## Pt₃GaB in R32
r2SCAN meta-GGA results
average partial charge on platinum by Bader partitioning: -0.44 e
average partial charge on gallium by Bader partitioning: 0.86 e
average partial charge on boron by Bader partitioning: 0.47 e

## Mg₂Ir in I4/mmm
r2SCAN meta-GGA results
average partial charge on magnesium by Bader partitioning: 1.53 e
average partial charge on iridium by Bader partitioning: -3.06 e

## La₄GeSe₂S in Imma
r²SCAN+rVV10 results
average partial charge on lanthanum by Bader partitioning: 1.58 e
average partial charge on germanium by Bader partitioning: -1.91 e
average partial charge on selenium by Bader partitioning: -1.45 e
average partial charge on sulfur by Bader partitioning: -1.53 e

## Mg₂AgAu in P4/mmm
r2SCAN meta-GGA results
average partial charge on magnesium by Bader partitioning: 1.59 e
average partial charge on silver by Bader partitioning: -1.36 e
average partial charge on gold by Bader partitioning: -1.82 e

## Li3WRh4 in I4/mmm
r2SCAN meta-GGA results
average partial charge on lithium by Bader partitioning: 0.83 e
average partial charge on tungsten by Bader partitioning: 0.95 e
average partial charge on rhodium by Bader partitioning: -0.86 e

## Mg₂ZnMnO₄ in I-42m
r²SCAN+U results
average partial charge on magnesium by Bader partitioning: 1.73 e
average partial charge on zinc by Bader partitioning: 1.24 e
average partial charge on manganese by Bader partitioning: 1.42 e
average partial charge on oxygen by Bader partitioning: -1.53 e

## Y₁₀PdCd₃ in P6₃/mmc
r2SCAN meta-GGA results
average partial charge on yttrium by Bader partitioning: 1.00 e
average partial charge on palladium by Bader partitioning: -2.95 e
average partial charge on cadmium by Bader partitioning: -2.10 e

## Hf₂FeNi in P4/mmm
r2SCAN meta-GGA results
average partial charge on hafnium by Bader partitioning: 1.32 e
average partial charge on iron by Bader partitioning: -1.27 e
average partial charge on nickel by Bader partitioning: -1.37 e

## Sc₂FeGeSi in C2/m
r2SCAN meta-GGA results
average partial charge on scandium by Bader partitioning: 1.51 e
average partial charge on iron by Bader partitioning: -0.38 e
average partial charge on germanium by Bader partitioning: -1.06 e
average partial charge on silicon by Bader partitioning: -1.59 e

## Mg₃HfZr₃ in P6₃/m
r2SCAN meta-GGA results
average partial charge on magnesium by Bader partitioning: 1.19 e
average partial charge on hafnium by Bader partitioning: -1.16 e
average partial charge on zirconium by Bader partitioning: -0.79 e

## YMg4Au2 in P42/mnm
r2SCAN meta-GGA results
average partial charge on yttrium by Bader partitioning: 1.74 e
average partial charge on magnesium by Bader partitioning: 1.30 e
average partial charge on gold by Bader partitioning: -3.47 e

## La2ZrSe5 in Pnma
r²SCAN+rVV10 results
average partial charge on lanthanum by Bader partitioning: 1.83 e
average partial charge on zirconium by Bader partitioning: 2.03 e
average partial charge on selenium by Bader partitioning: -1.14 e